DFT results

Task: estimate the HSE06 hybrid DFT result for PdIn [Pm-3m] (+1.6% uniaxial strain along [110], other dimensions held).
Answer: lowest zone-center optical phonon frequency (negative if imaginary) 125.3 cm-1

Task: estimate the WC result for orthorhombic ordered Rb0.75K0.25I [Cmmm] (-3% isotropic strain within the (001) plane).
Answer: strain energy 5.685 meV per atom and average of the two in-plane principal stresses (tension taken as positive) -0.679 GPa

Q: What does r2SCAN meta-GGA give for orthorhombic PdV5 [Cmmm] (-2.25% uniaxial deformation along [001])?
A: The D(E) averaged from about 0.2 eV below to about 0.2 eV above E_F is 0.836 states/eV per atom, the strain energy is 4.481 meV per atom and the σ (uniaxial, tension positive) is -5.066 GPa.

Q: What does MN15-L give for AlB2-type tantalum diboride [P6/mmm]?
A: The D(E) averaged from about 0.4 eV below to about 0.4 eV above E_F is 0.324 states/eV per atom.

Task: estimate the DFT (PBEsol) result for trigonal SrPb2S3 [P-3m1].
Answer: directionally averaged hole effective mass (harmonic mean) 0.269 mₑ, Voigt–Reuss–Hill shear modulus 32.11 GPa, polycrystalline Young's modulus (Hill) 81.32 GPa, elastic modulus C11 97.66 GPa and elastic modulus C12 30.71 GPa

Q: What does DFT (PBEsol) give for tetragonal GaMnNb [I4mm]?
A: The lowest zone-center optical phonon frequency (negative if imaginary) is 135.2 cm-1.

Q: What does RPA@r²SCAN give for RbTaSe2 [P-6m2]?
A: The ΔE_f is -1.05 eV atom⁻¹.

Task: estimate the r2SCAN meta-GGA result for monoclinic ScYRb2S4 [P2/m].
Answer: ΔE_f -2.10 eV atom⁻¹

Q: What does DFT-LDA give for orthorhombic ordered Cs0.5Li0.5CuBr2 [I222] (+1% uniaxial deformation along [100])?
A: The calculated electronic band gap is 2.20 eV.

Task: estimate the vdW-DF-cx result for rhombohedral MoSeTe [R3m] (-3% isotropic strain within the (0001) plane).
Answer: strain energy 24.73 meV per atom and average of the two in-plane principal stresses (tension taken as positive) -6.171 GPa

Task: estimate the DFT (PBEsol) result for HfZr2Ru3Fe3Si3 [Imm2].
Answer: transverse sound velocity v_t of the polycrystalline aggregate 3.373 km s⁻¹ and elastic-constant Debye temperature T_D 470.1 K

Q: What does DFT-LDA give for monoclinic ordered SiTe0.5S1.5 [C2] (remark: doubtful: it includes the strain energy of another functional's geometry)?
A: The formation energy referenced to the I-42d phases of SiS2 and SiTe2 is 29.14 meV per atom.

Task: estimate the HSE06 hybrid DFT result for cubic AlCoMnTa [F-43m] (at a pressure of 1.5 GPa).
Answer: calculated electronic band gap 1.49 eV

Task: estimate the HSE06 hybrid DFT result for cubic indium phosphide [F-43m] ([110]–[001] shear strain: +2.4%).
Answer: calculated electronic band gap 1.31 eV
Measurements on unstrained InP (sphalerite, F-43m) find a band gap of 1.35 eV (at Γ).

Q: What does evGW0@PBEsol give for tetragonal ZnAl2Se4 (zinc aluminum selenide) [P-42m]?
A: The calculated smallest valence-to-conduction band gap at the same k-point is 3.471 eV.
As measured, ZnAl2Se4 (I-4) has a band gap of 3.5 eV (single crystal, 298 K).

Q: What does HSE06 hybrid DFT give for cubic NbScSr2O6 [Fm-3m]?
A: The ΔE_f is -3.28 eV atom⁻¹.

Q: What does DFT (PBEsol) give for trigonal BiAuAs [P3m1]?
A: The volume per atom is 23.1 Å³/atom.

Q: What does GLLB-SC give for zinc-blende ZnSe [F-43m]?
A: The calculated electronic band gap is 2.29 eV.
Experimentally, ZnSe (F-43m) has a band gap of 2.67 eV (cubic, 300 K).

Q: What does vdW-DF2 give for orthorhombic ordered W0.5Mo0.5Co [Cmmm]?
A: The calculated electronic band gap is 0.00 eV.

Q: What does r2SCAN meta-GGA give for La3O4Br [P4/mmm]?
A: The volume per atom is 20.1 Å³/atom.

Task: estimate the DFT-LDA result for rhombohedral ordered Ga0.25Al0.75Sb [R3m].
Answer: volume per atom 28.2 Å³/atom

Q: What does DFT (PBEsol) give for monoclinic ordered BeCdZn0.5Hg0.5S3 [Cm]?
A: The average electron effective mass is 0.17 mₑ.

Task: estimate the RPA@r²SCAN result for Pd3Ag [Cmmm].
Answer: ΔE_f -0.04 eV atom⁻¹

Q: What does DFT (PBEsol) give for tetragonal AlPtTa [I4mm]?
A: The D(E) averaged from about 0.2 eV below to about 0.2 eV above E_F is 0.312 states/eV per atom, the mean carrier speed at the Fermi energy is 4.275 10⁵ m/s, the Voigt–Reuss–Hill shear modulus is 89.64 GPa, the polycrystalline Young's modulus (Hill) is 235.6 GPa, the elastic modulus C11 is 297.9 GPa and the elastic modulus C12 is 179.1 GPa.